According to DFT (LDA), Al6InP7 (Imm2) has a mh* (harmonic average over directions) of 0.429 mₑ. According to DFT-PBEsol, AlCu2BS4 (I-4) has a frequency of the lowest Γ-point optical mode (negative values denote imaginary frequencies) of 89.80 1/cm. According to DFT-r2SCAN, TiMgF6 (Fm-3m) has a frequency of the lowest Γ-point optical mode (negative values denote imaginary frequencies) of -33.18 1/cm, a mean clamped-ion dielectric constant of 2.138, a direction-averaged n(0) of 1.462 and an optical birefringence (extraordinary minus ordinary) of 0.000. According to DFT-r2SCAN, AlNiGe (F-43m) (+1.6% axial strain in the [110] direction) has an average DOS within approximately ±0.2 eV of the Fermi level of 0.331 states/eV per atom, an average Fermi velocity of 9.075 10⁵ m/s, a strain energy Es of 2.163 meV/atom and a tension-positive uniaxial stress of 2.773 GPa.